We ran r2SCAN+rVV10 on the band of the Ge-H stretch of GeH bonded to Ge and two Si (one mode per cell) at the reacting site after the step SnH4(g) → SnH3* + H* (at the two atoms of one dimer (bare Ge and bare Ge)) on otherwise H-terminated Si(001)-2×1 (cell area 2.4 nm²) (remark: the product may have lower forms) and found that its harmonic wavenumber is 2068 cm-1, its anharmonic wavenumber (Morse estimate) is 1987 cm-1 and its harmonic wavenumber with D in place of H is 1472 cm-1. When the band of the O-H stretch of weakly hydrogen-bonded OH bonded to Si (one mode per cell) at the reacting site after the step O-HfCl3* + N2H4 → O-HfCl2(NHNH2)* + HCl (earlier: HfCl4 binds at O-H and loses Cl as HCl) on Q³ α-cristobalite SiO2(101) surface (4.9 SiOH nm⁻²) (cell area 1.6 nm²) is calculated with GGA-PBEsol (remark: such values missed their lab check in r2SCAN+rVV10; the product may have lower forms), the harmonic wavenumber is 3581 cm-1. We ran GGA-PBEsol on the band of the bend of OH bonded to two Hf (the highest in wavenumber of 3 such; 3 modes per cell) at the reacting site before the step O-H* + HfCl4 → O-HfCl3* + HCl on hydroxylated m-HfO2(001) surface at a bridging OH coverage of 7.6 nm⁻² (cell area 1.1 nm²) (remark: such values missed their lab check in r2SCAN+rVV10) and found that its harmonic wavenumber (intensity-weighted mean) is 1127 cm-1. We ran GGA-PBEsol on the band of the N-H stretch of weakly hydrogen-bonded NH2 bonded to Hf and Si (the lower in wavenumber of 2 such; one mode per cell) at the reacting site after the step N-HfCl3* + NH3 → N-HfCl2(NH2)* + HCl (earlier: HfCl4 binds at N-H and loses Cl as HCl) on β-Si3N4(0001) with 6.0 NH2 and 6.0 NH per nm² (1.5 nm² cell) (remark: such values missed their lab check in r2SCAN+rVV10; the product may have lower forms) and found that its harmonic wavenumber is 3227 cm-1.